First-principles data

| Formula | System | Functional | Remark | Trap level Et − Ev (0/-) [eV] | Trap depth Ec − Et (0/-) [eV] |
|---|---|---|---|---|---|
| A-type lanthanum oxide | Co replacing La (Co_La), M_tot = 4 μ_B at q = 0, M_tot = 3 μ_B at q = -1 | r2SCAN meta-GGA | this method missed its lab check | 1.78 | 2.45 |